Calculated properties

1. K4I3Br (Pm-3m): r2SCAN+rVV10 ρ 3.11 g/cc, formation energy with respect to competing phases 14 meV/atom, cohesive energy (E_coh) 2.94 eV/atom
2. monoclinic Ba₇O₄I₆ (C2/m, No. 12): r2SCAN+rVV10 ρ 4.87 g/cc, formation energy with respect to competing phases 141 meV/atom, cohesive energy (E_coh) 4.50 eV/atom
3. hexagonal YCuPb (P6₃mc, No. 186): DFT (r2SCAN) heat of formation -0.5 eV/atom
4. triclinic MnAlSb₂O₆ (P-1, No. 2): r2SCAN+rVV10 net magnetic moment μ 0.0 Bohr magnetons per atom
5. AgPdF3 (Pm-3m): hybrid DFT (HSE06) calculated band-gap energy 2.1 eV
6. trigonal Pt₂TeSe₃ (P3m1, No. 156): hybrid DFT (HSE06) calculated band-gap energy 0.4 eV
7. orthorhombic MgRuSi (Pnma, No. 62), (100)-oriented surface: DFT (r2SCAN) WF 3.4 eV
8. YBe2B2 (I4/mmm): DFT (r2SCAN) ρ 4.06 g/cc, formation energy with respect to competing phases 105 meV/atom, cohesive energy (E_coh) 5.18 eV/atom, D(EF) 0.20 per eV per atom